Compound & Space group & Method & Computed band gap [eV] \\
\hline
FeTi2 & I4/mcm & GGA-PBEsol & 0.0 \\